DFT results

formula  space group  system  method  remark  result
rutile TiO2 with 2 La for Ti and 1 O vacancy in 12 formula units  -  lowest arrangement found, stress-free, space group P1, the ideal rutile cell's axes a ≤ b  DFT-PBEsol  the same calculation in r2SCAN+rVV10 missed its lab check; the rutile cell is probably only metastable; the rutile cell is partly reconstructed; the rutile cell can't hold a distortion that may lower it; the cell is polar, so this may be a frozen ferroelectric's response; undoped rutile TiO2 comes out much too soft  soft-mode wavenumber along a 107 cm-1; soft-mode wavenumber along b 54 cm-1; soft-mode frequency (E ∥ c) 77 cm-1; soft-mode fraction of the ionic dielectric constant along a 0.15; soft-mode fraction of the ionic dielectric constant along b 0.12; relative weight of the soft mode in the phonon part of the permittivity (E ∥ c) 0.08
the gas-phase oxidative addition WCp2 + SiH2Cl2 → WH(SiHCl2)Cp2  -  -  ωB97X-D3(BJ)  spin-contaminated  entropy of activation at 298 K and 1 bar (singlet pathway, from separated reactants) -185.4 J/(mol K); zero-point energy correction to the activation enthalpy from separated reactants (singlet pathway) 2.4 kJ/mol
As + Tl system (two neutral atoms in free space)  -  lowest electronic state found, positive if the Tl end is positive  scalar-relativistic r2SCAN  -  dipole at 0.35 Å internuclear separation -2.64 D; dipole at 0.4 Å internuclear separation -3.14 D; dipole at 0.45 Å internuclear separation -1.11 D; dipole at 0.5 Å internuclear separation 1.75 D; dipole at 0.6 Å internuclear separation 0.68 D; dipole at 0.7 Å internuclear separation -0.39 D
beta-Si3N4  P63/m  substitutional Al on the Si site (AlSi), in its lowest form at each charge  DFT-r2SCAN  not checked against measurements  relaxation volume at charge -1, Fermi level at the top of the valence band 4.7 Å3; V_rel (q = -1, EF = CBM) 2.4 Å3; rate of change of the formation energy with equibiaxial tensile strain in (001), charge -1, Fermi level at the top of the valence band -99 meV/%; strain derivative of the defect formation energy for uniaxial stress along [100] (tensile strain positive), charge state -1, EF at the VBM, minimum over defect orientations -43 meV/%; upper limit over orientations of the formation energy vs. tensile strain slope, uniaxial stress along [100], charge -1, Fermi energy at the valence band edge -13 meV/%